DFT results

1. AgSe(11-23) surface in R-3m, no. 166: DFT-r2SCAN surface energy 0.18 J/m2
2. MgSnSbAs(001) surface in I212121, no. 24: DFT-r2SCAN (remark: may be polar) surface energy 0.75 J/m2
3. Li2ScAlS4(110) surface in C2, no. 5: DFT-r2SCAN surface energy 0.39 J/m2
4. ZnPdIn2Te4(102) surface in I-42m, no. 121: DFT-r2SCAN surface energy 0.22 J/m2
5. GaWN3(021) surface in Cc, no. 9: DFT-r2SCAN (remark: may be polar) surface energy 1.27 J/m2
6. Sr2Ca3Si5(130) surface in Cmcm, no. 63: DFT-r2SCAN surface energy 0.62 J/m2
7. LiAuGa2(211) surface in Fm-3m, no. 225: DFT-r2SCAN surface energy 0.52 J/m2
8. V2Be3Zn(11-22) surface in P63/mmc, no. 194: DFT-PBEsol surface energy 2.86 J/m2
9. (C2H6)(CH4)(HCl)2(PBrF2) in P1, no. 1, (100) facet: r²SCAN+rVV10 (remark: perhaps lowered by a distortion) surface energy 0.08 J/m2
10. ReRu2Al3Ge2(001) surface in P4/mmm, no. 123: DFT-r2SCAN surface energy 1.60 J/m2
11. YZrPd6(0001) surface in P63/mmc, no. 194: DFT-r2SCAN surface energy 1.65 J/m2
12. 2H ε-GaSe(11-24) surface: r²SCAN+rVV10 surface energy 0.79 J/m2
13. BiNb3O9(011) surface in Pc, no. 7: DFT-r2SCAN surface energy 0.79 J/m2
14. RhPdP in F-43m, (110) surface: DFT-PBEsol surface energy 1.33 J/m2
15. Hf3Ti7O20 in P2/c, (110) surface: DFT-r2SCAN surface energy 1.32 J/m2
16. ZnTaMo3O8(100) surface in P21, no. 4: r²SCAN+U surface energy 1.24 J/m2
17. MgNiMnF6(110) surface in P-421m, no. 113: r²SCAN+U surface energy 0.67 J/m2
18. Nb5TcNi2B6(112) surface in Cm, no. 8, spin-unpolarized: DFT-r2SCAN surface energy 3.41 J/m2
19. Sc4As3Te in P63/mmc, (10-11) surface: DFT-r2SCAN surface energy 1.09 J/m2
20. PbBiAsS in R3m, (10-17) surface: r²SCAN+rVV10 surface energy 0.51 J/m2
21. AlWO4 in Pmn21, (111) surface: r²SCAN+U (remark: perhaps lowered by a distortion) surface energy 1.52 J/m2
22. BaAgP(10-12) surface in P63/mmc, no. 194: r²SCAN+rVV10 surface energy 0.81 J/m2
23. Nb6IrAl(201) surface in Pm-3, no. 200: DFT-r2SCAN surface energy 2.53 J/m2
24. Zr10Ir9AuGe2Sb8(010) surface in Cm, no. 8: r²SCAN+rVV10 surface energy 1.92 J/m2